Ba2AuSb3 (space group Fmmm); r²SCAN+rVV10; real part of the dielectric function at 633 nm 5.3; ε2 at 633 nm 17
KEuS2 (space group R-3m); r²SCAN+rVV10; real part of the dielectric function at 633 nm 3.8; ε2 at 633 nm 1.9
Cu3Ag (space group C2/c); r²SCAN; real part of the dielectric function at 633 nm -10; ε2 at 633 nm 6.2
Mg2Hf2Ir3 (space group R-3m); r²SCAN; real part of the dielectric function at 633 nm -1.9; ε2 at 633 nm 16
Zr3C (space group R-3m); r²SCAN; real part of the dielectric function at 633 nm 1.6; ε2 at 633 nm 9.0
YScRhZn (space group F-43m); r²SCAN; real part of the dielectric function at 633 nm 0.04; ε2 at 633 nm 8.2
BaAu2Bi2 (space group I4/mmm); r²SCAN+rVV10; real part of the dielectric function at 633 nm -0.04; ε2 at 633 nm 14
PrRhGe (space group Pnma); r²SCAN; real part of the dielectric function at 633 nm 3.5; ε2 at 633 nm 14
LaNiSi (space group P63/mmc); r²SCAN; real part of the dielectric function at 633 nm -0.05; ε2 at 633 nm 12
Cu6AuGe2 (space group Immm); r²SCAN; real part of the dielectric function at 633 nm -9.6; ε2 at 633 nm 19
SrCa2Al2Ge2 (space group Immm); r²SCAN; real part of the dielectric function at 633 nm 10; ε2 at 633 nm 15
Cu6Au5Zn (space group Immm); r²SCAN; real part of the dielectric function at 633 nm -11; ε2 at 633 nm 5.7
Sc6ZnP2 (space group P-62m); r²SCAN; real part of the dielectric function at 633 nm -2.0; ε2 at 633 nm 17
ScHfRhPd (space group F-43m); r²SCAN; real part of the dielectric function at 633 nm -4.9; ε2 at 633 nm 7.7
GdMgPt (space group P-62m); r²SCAN; real part of the dielectric function at 633 nm -3.6; ε2 at 633 nm 20
Ti4NbC3N2 (space group R-3m); r²SCAN; real part of the dielectric function at 633 nm 1.3; ε2 at 633 nm 6.6